DFT results

* diamond cubic Si, Cu_{Si}, charge +1, spin 1, about C3v symmetry, nucleus: Si with 4 Si at 2.36 Å, 7.7 Å from the atom with the most spin, mean of 6 alike: HSE (remark: the ground state is unsure; the isotropic part lacks core polarization) ²⁹Si A-tensor principal component of least magnitude -0.97 MHz, ²⁹Si hyperfine parameter A2 (principal values ordered by magnitude) -1.10 MHz, ²⁹Si A-tensor eigenvalue of greatest magnitude -3.98 MHz